Computed values

1. ordered Cs₀.₅K₀.₅NbO₃ (space group R3m, No. 160): r²SCAN (remark: doubtful) hole mass (harmonic mean over directions) 1.968 m_e
2. ordered In₀.₂Ga₀.₈As (space group I-4, No. 82): GGA-PBEsol (remark: doubtful: the gap is so narrow that the bands may be inverted) hole mass (harmonic mean over directions) 0.041 m_e
3. Cs₂RbMg₃H₉ (space group R-3m, No. 166): N12 hole mass (harmonic mean over directions) 1.085 m_e
4. ordered CuAlS₁.₅Te₀.₅ (space group C2, No. 5): LDA+SOC hole mass (harmonic mean over directions) 0.412 m_e